According to r²SCAN, B2AsSb [P3m1] (remark: doubtful: it includes the strain energy of another functional's geometry) has a formation energy of 0.18 eV per atom.
According to LDA, Sr2PbTiO6 [Amm2] has a formation energy of -2.75 eV per atom.
According to PBE+D3(BJ), ScSb3SeTe5 [Cm] has a formation energy of -0.36 eV per atom.
According to PET-MAD-S 1.6 (machine-learned potential), Li6CSe [P-6m2] has a formation energy of -0.31 eV per atom.
According to PBEsol, SrCaCd4P4 [C2/m] has a formation energy of -0.60 eV per atom.
According to rSCAN, MoMnO4 [Cmmm] (remark: doubtful: it includes the strain energy of another functional's geometry) has a formation energy of -2.10 eV per atom. Experimentally, MoMnO4 (C2/m) has a formation enthalpy of -290.7 kcal/mol (298 K).
According to LAK, GaGe2SbTe5 [P3m1] (remark: doubtful: it includes the strain energy of another functional's geometry) has a formation energy of 0.02 eV per atom.
According to PET-MAD-S 1.6+D3(BJ) (machine-learned potential), HgIn2Se4 [I-4] has a formation energy of -0.59 eV per atom.